Simulation summary

compound & space group & theory & result \\
\hline
ScPtBi & No. 216 & r²SCAN+rVV10 & energy of formation -1.05 eV per atom \\
Ge4HBr3·2H2O & No. 1 & r²SCAN+rVV10 & holes' distance to the next band at their edge 0.14 eV; electrons' least distance to the next band, among the states near their edge 0.78 eV; holes' least distance to the next band, among the states near their edge 0.08 eV; mean electron mass within the layers 0.07 mₑ \\
MgCoSi & No. 129 & DFT-PBEsol & resistivity at 300 K 12.2 μΩ cm \\
Ba7(CN2)3F8 & C2/m & DFT (r2SCAN) & electronic permittivity 2.92; lowest optical vibration at Γ 22 cm⁻¹; highest vibration at Γ, with the longitudinal shift 2061 cm⁻¹ \\